Simulation summary

We ran GGA-PBEsol on the Ba-La-Pt-Zn compound BaLaPt2Zn2 [P-3m1, no. 164] (remark: doubtful) and found that its D(E) averaged from about 0.2 eV below to about 0.2 eV above EF is 0.570 states/eV per atom.
We ran GGA-PBEsol on Pt3Ni2Cd [P4/mmm] and found that its D(E) averaged from about 0.2 eV below to about 0.2 eV above EF is 1.113 states/eV per atom, its spin polarisation of the electronic states near the Fermi level is -42.09 %, its VRH shear modulus G is 72.98 GPa, its VRH-averaged elastic modulus E is 197.0 GPa, its C11 is 324.0 GPa and its C12 is 145.9 GPa.
When the Hf-Ti-Ru compound HfTiRu2 [Fm-3m, no. 225] is calculated with HSE06, the D(E) averaged from about 0.2 eV below to about 0.2 eV above EF is 0.164 states/eV per atom.
We ran optB88-vdW+SOC on the Y-Fe-Zn compound Y3Fe2Zn [P4/mmm, no. 123] and found that its D(E) averaged from about 0.2 eV below to about 0.2 eV above EF is 1.460 states/eV per atom, its maximum atom-resolved spin moment is 1.465 Bohr magnetons and its largest magnitude of the atomic orbital moment μL is 0.079 Bohr magnetons.
We ran GGA-PBEsol on the Ta-Nb compound TaNb4 [I4/mmm, no. 139] and found that its D(E) averaged from about 0.2 eV below to about 0.2 eV above EF is 1.452 states/eV per atom, its VRH shear modulus G is 37.27 GPa, its VRH-averaged elastic modulus E is 104.8 GPa, its C11 is 269.7 GPa, its C12 is 148.9 GPa and its C13 is 142.9 GPa.
We ran GGA-PBEsol on AlB4N4P [R3m] and found that its D(E) averaged from about 0.2 eV below to about 0.2 eV above EF is 0.051 states/eV per atom.
We ran LDA (VWN) on LaNi3Ag2 [Cmmm] and found that its D(E) averaged from about 0.2 eV below to about 0.2 eV above EF is 0.641 states/eV per atom.
When FeNi2Te4 (iron nickel telluride) [C2/m, no. 12] (at 10 GPa) is calculated with GGA-PBEsol (remark: doubtful: the average over energy may be far from the value at the Fermi level itself, and can even change the other way), the D(E) averaged from about 0.2 eV below to about 0.2 eV above EF is 0.746 states/eV per atom.